Simulation summary

When an ordered alloy formed by replacing 1 out of every 6 Al atoms with Ga in aluminium nitride (AlN) in P6_3mc, No. 186 (hexagonal wurtzite, P31m-symmetric Al5GaN6 cell with no net charge, shear deformation in the (10-10)[-12-10] system, otherwise stress-free) is calculated with RPBE, the shear stress (true) at 1.4% applied shear strain is 1.66 GPa, the shear stress (true) at 3.5% applied shear strain is 4.10 GPa, the shear stress (true) at 7% applied shear strain is 7.98 GPa, the shear stress (true) at 10.5% applied shear strain is 11.4 GPa, the shear stress (true) at 14% applied shear strain is 14.4 GPa and the shear stress (true) at 17.5% applied shear strain is 16.6 GPa.